Computed values

[HSE12s] MgYCo4 (space group F-43m) (remark: doubtful; without LO-TO splitting): highest phonon wavenumber at q = 0 (without LO–TO splitting) = 307 cm-1
[rVV10] Sr4Cl3FAt4 (space group I-42m): average volume per atom = 32 Å^3/atom
[GFN1-xTB (tight binding)] SnGe (space group P-3m1), +0.8% equibiaxial strain in (0001): average volume per atom = 29 Å^3/atom
[PET-OMAD-S (machine-learned potential)] Ga5PAs2Sb2 (space group R3m) (remark: without LO-TO splitting): highest phonon wavenumber at q = 0 (without LO–TO splitting) = 341 cm-1